DFT results

| Crystal | Symmetry | Case | Functional | Remark | Result |
|---|---|---|---|---|---|
| (010) InGa2Sb3 surface | Cm | 20.2-Å-thick slab | DFT-r2SCAN | - | surface energy 0.53 J/m2 |
| (100) RhAuPb4 surface | I422 | 10.4-Å-thick slab | DFT (LDA) | doubtful: it includes the strain energy of another functional's geometry | surface energy 0.74 J/m2 |
| (10-10) wurtzite magnesium monosulfide surface | - | 7.0-Å-thick slab | DFT-r2SCAN | - | mean distance to the nearest neighbour 2.360 Å; distance between the film's outermost nuclei 4.943 Å; shortest distance between two atoms 2.326 Å |
| (100) BaCdAsF surface | P4/nmm | 4.4-Å-thick slab | PBE0@PBE | - | electron affinity 2.28 eV |